compound	symmetry	system	method	ρ<sub>ph</sub>(77 K) from Ziman's resistivity formula [μΩ-cm]
tetragonal Cd2 Pd1 Pt1	P4/mmm, no. 123	spin-orbit: if heavy	the Boltzmann equation for a metal (r2SCAN, scaled by Ziman's formula, with PBEsol's spin-orbit correction)	0.79
Pd8Te	I4/mmm	-	the Boltzmann equation for a metal (r2SCAN, scaled by Ziman's formula, with PBEsol's spin-orbit correction)	4.15
orthorhombic Hf1 N1 Ti1	Cmmm, no. 65	-	the Boltzmann equation for a metal (r2SCAN, scaled by Ziman's formula, with PBEsol's spin-orbit correction)	3.22
cubic Al2 C1 Ta3	P4<sub>1</sub>32, no. 213	-	the Boltzmann equation for a metal (r2SCAN, scaled by Ziman's formula, with PBEsol's spin-orbit correction)	13.78